Relaxed structures from a DFT study of the aqueous cleavage of the Si-Si bond of SiF2-Si on an edge of a ten-atom cage cut from silicon and capped with H, as on a (100) face (a cluster model of silicon) by OH⁻ with N(CH3)4⁺; 3 further explicit waters, its parts already together

They can include metastable forms and fragments. Learned potentials proposed many of the starting structures.

The reactants' complex (4 C, 2 F, 33 H, 1 N, 4 O and 10 Si atoms, singlet), relaxed in B3LYP-D4 in a continuum of water:
54
pbc="F F F"
F -1.192 0.79 -0.405
Si -0.454 -0.086 -1.564
F -1.43 0.143 -2.854
Si -0.439 -2.365 -1.003
Si 0.387 -3.459 -2.912
Si 2.519 -2.64 -3.456
Si 3.956 -3.003 -1.634
Si 3.165 -1.843 0.248
Si 1.032 -2.651 0.805
Si 3.128 0.445 -0.274
Si 1.65 0.833 -2.057
Si 2.417 -0.343 -3.941
O -3.985 -1.525 -2.699
C 0.244 1.002 2.729
N -0.241 2.421 2.757
C 0.397 3.189 1.638
C -1.732 2.446 2.594
C 0.128 3.048 4.067
O -3.961 2.015 -0.651
O -2.869 -0.987 1.703
O -4.458 -0.535 -0.326
H -1.815 -2.821 -0.674
H 0.47 -4.919 -2.637
H -0.555 -3.247 -4.045
H 3.029 -3.366 -4.654
H 5.327 -2.53 -1.971
H 4.025 -4.461 -1.34
H 4.086 -2.063 1.4
H 0.502 -1.959 2.009
H 1.128 -4.106 1.106
H 4.488 0.856 -0.721
H 2.759 1.264 0.907
H 1.489 2.286 -2.343
H 1.505 -0.101 -5.092
H 3.773 0.154 -4.303
H -3.234 -1.005 -3.021
H 1.33 1.001 2.873
H -0.008 0.569 1.757
H -0.252 0.448 3.535
H 0.128 2.711 0.69
H 1.483 3.17 1.778
H 0.024 4.22 1.669
H -2.18 1.873 3.414
H -1.985 1.993 1.63
H -2.066 3.489 2.626
H -0.233 4.083 4.072
H -0.345 2.474 4.873
H 1.22 3.022 4.17
H -2.996 2.054 -0.574
H -4.176 1.029 -0.52
H -3.494 -0.818 0.92
H -2.125 -0.386 1.553
H -4.178 -1.148 -1.774
H -5.384 -0.664 -0.075

The products' complex (4 C, 2 F, 33 H, 1 N, 4 O and 10 Si atoms, singlet), relaxed in B3LYP-D4 in a continuum of water:
54
pbc="F F F"
F -0.349 1.407 2.612
Si -1.149 -0.092 2.983
F -1.956 -1.6 3.36
Si -1.63 -0.454 0.711
Si -1.001 -2.619 0.064
Si -1.29 -2.969 -2.238
Si -3.57 -2.71 -2.734
Si -4.272 -0.562 -2.096
Si -3.908 -0.255 0.204
Si -3.103 1.005 -3.401
Si -0.762 0.768 -3.393
Si -0.072 -1.472 -3.576
O 1.368 3.178 3.738
C 3.46 0.94 -1.496
N 2.969 0.819 -0.086
C 2.055 1.966 0.227
C 2.221 -0.47 0.069
C 4.133 0.836 0.858
O -2.187 0.757 3.996
O 0.3 -0.675 3.624
O 2.587 0.692 4.418
H -0.942 0.496 -0.203
H -1.847 -3.616 0.78
H 0.414 -2.902 0.436
H -0.863 -4.353 -2.603
H -3.807 -2.906 -4.192
H -4.365 -3.74 -2.007
H -5.724 -0.407 -2.41
H -4.427 1.085 0.601
H -4.698 -1.272 0.954
H -3.457 2.391 -2.984
H -3.557 0.839 -4.812
H -0.22 1.516 -4.565
H -0.261 -1.882 -4.997
H 1.385 -1.569 -3.276
H -2.846 0.19 4.421
H 4.127 0.096 -1.707
H 2.595 0.919 -2.168
H 4 1.889 -1.597
H 1.222 1.948 -0.485
H 2.624 2.899 0.129
H 1.68 1.845 1.248
H 2.899 -1.299 -0.163
H 1.378 -0.46 -0.63
H 1.861 -0.544 1.101
H 3.751 0.749 1.881
H 4.671 1.783 0.73
H 4.788 -0.01 0.619
H 2.311 1.618 4.26
H -0.186 1.385 -2.173
H 0.957 3.616 4.498
H 0.664 2.607 3.363
H 0.231 -1.576 3.97
H 1.797 0.175 4.14

An intermediate (4 C, 2 F, 33 H, 1 N, 4 O and 10 Si atoms, singlet), relaxed in B3LYP-D4 in a continuum of water:
54
pbc="F F F"
F -0.376 0.531 0.391
Si 1.084 -0.196 1.117
F 2.582 -0.82 1.809
Si -0.17 -0.921 2.981
Si 0.794 -2.898 3.798
Si 0.906 -4.494 2.076
Si -1.287 -4.959 1.375
Si -2.286 -3.001 0.547
Si -2.354 -1.442 2.304
Si -1.031 -2.272 -1.301
Si 1.164 -1.779 -0.634
Si 2.114 -3.755 0.199
O 0.44 3.589 2.051
C -0.133 1.437 -2.833
N 0.788 2.619 -2.814
C 0.267 3.641 -1.848
C 2.154 2.176 -2.383
C 0.866 3.218 -4.185
O 1.773 1.353 1.04
O -2.254 2.884 2.488
O -2.609 1.937 -0.086
H -0.224 0.094 4.079
H -0.017 -3.488 4.903
H 2.156 -2.648 4.349
H 1.522 -5.751 2.6
H -2.084 -5.493 2.516
H -1.269 -6.01 0.317
H -3.679 -3.319 0.107
H -3.104 -0.227 1.882
H -3.131 -2.061 3.419
H -1.058 -3.367 -2.316
H -1.692 -1.093 -1.926
H 1.947 -1.315 -1.82
H 3.545 -3.552 0.563
H 2.079 -4.851 -0.814
H -0.489 3.318 2.223
H 0.27 0.691 -3.527
H -0.189 1.028 -1.819
H -1.123 1.771 -3.162
H 0.946 4.501 -1.853
H -0.737 3.943 -2.171
H 0.227 3.19 -0.851
H 2.079 1.749 -1.376
H 2.817 3.049 -2.379
H 2.516 1.424 -3.093
H 1.546 4.077 -4.152
H -0.14 3.537 -4.484
H 1.246 2.456 -4.876
H 2.68 1.37 1.379
H 0.875 2.789 1.682
H -2.486 2.542 1.591
H -2.305 2.108 3.066
H -3.347 1.313 -0.15
H -1.811 1.373 0.002

An intermediate (4 C, 2 F, 33 H, 1 N, 4 O and 10 Si atoms, singlet), relaxed in B3LYP-D4 in a continuum of water:
54
pbc="F F F"
F -0.41 -3.161 -2.265
Si -0.697 -1.778 -1.474
F -2.124 -2.076 -0.771
Si -0.82 -0.013 -2.981
Si -1.931 1.868 -2.097
Si -0.555 3.622 -1.365
Si 1.097 3.96 -2.997
Si 2.542 2.112 -2.984
Si 1.345 0.296 -3.864
Si 3.331 1.704 -0.808
Si 1.571 1.091 0.63
Si 0.463 3.164 0.7
O 0.453 -1.708 -0.332
C -2.323 0.299 1.67
N -2.005 -0.307 3.003
C -1.18 0.654 3.806
C -1.231 -1.576 2.803
C -3.278 -0.606 3.734
O 0.573 -4.077 1.306
O 2.989 -2.686 -1.183
O 2.28 -5.284 -0.596
H -1.681 -0.565 -4.069
H -2.783 2.369 -3.214
H -2.854 1.405 -1.024
H -1.433 4.83 -1.3
H 1.861 5.202 -2.682
H 0.488 4.148 -4.346
H 3.663 2.365 -3.94
H 2.09 -0.983 -3.681
H 1.173 0.494 -5.332
H 4.339 0.606 -0.947
H 4.138 2.917 -0.452
H 2.306 1.17 1.957
H 1.296 4.371 1.009
H -0.636 3.192 1.715
H 0.747 -0.775 0.032
H -2.932 -0.411 1.101
H -1.38 0.496 1.146
H -2.871 1.234 1.832
H -1.752 1.58 3.935
H -0.962 0.197 4.779
H -0.251 0.853 3.261
H -1.839 -2.264 2.206
H -0.303 -1.334 2.274
H -1.013 -2.009 3.786
H -3.83 0.331 3.87
H -3.027 -1.047 4.706
H -3.865 -1.312 3.134
H 1.138 -4.585 0.683
H 0.51 -3.198 0.887
H 3.067 -2.426 -2.114
H 2.145 -2.285 -0.887
H 1.783 -5.666 -1.335
H 2.58 -4.4 -0.92

An intermediate (4 C, 2 F, 33 H, 1 N, 4 O and 10 Si atoms, singlet), relaxed in B3LYP-D4 in a continuum of water:
54
pbc="F F F"
F 3.41 1.72 1.337
Si 2.871 0.17 1.111
F 4.42 -0.423 1.578
Si 2.931 -0.879 -0.997
Si 0.74 -1.317 -1.708
Si -0.413 -2.511 -0.046
Si 0.697 -4.566 0.208
Si 2.906 -4.202 0.924
Si 4.02 -2.938 -0.715
Si 2.846 -3.106 3.003
Si 1.739 -1.049 2.78
Si -0.452 -1.495 2.073
O 0.036 4.383 0.442
C -3.491 0.181 -1.677
N -3.123 1.599 -1.359
C -4.367 2.394 -1.104
C -2.378 2.194 -2.516
C -2.253 1.626 -0.138
O 0.086 2.643 2.279
O 1.141 2.817 -1.213
O 1.169 0.996 0.617
H 3.652 -0.057 -2.016
H 0.025 -0.063 -2.061
H 0.754 -2.171 -2.931
H -1.811 -2.77 -0.5
H 0.707 -5.304 -1.088
H -0.019 -5.416 1.201
H 3.59 -5.52 1.08
H 4.005 -3.716 -1.987
H 5.445 -2.743 -0.331
H 4.229 -2.92 3.523
H 2.124 -3.986 3.967
H 1.725 -0.336 4.092
H -1.286 -0.265 2.069
H -1.103 -2.462 3.005
H 0.596 5.143 0.652
H -2.572 -0.383 -1.868
H -4.134 0.178 -2.565
H -4.024 -0.241 -0.816
H -4.079 3.425 -0.87
H -4.899 1.944 -0.257
H -4.99 2.366 -2.006
H -2.112 3.227 -2.264
H -1.474 1.598 -2.689
H -3.028 2.168 -3.399
H -1.352 1.039 -0.337
H -2.813 1.191 0.697
H -1.987 2.666 0.076
H -0.831 2.418 2.496
H 0.036 3.413 1.565
H 0.49 2.625 -1.904
H 0.687 3.516 -0.576
H 0.722 1.562 1.339
H 1.191 1.635 -0.177
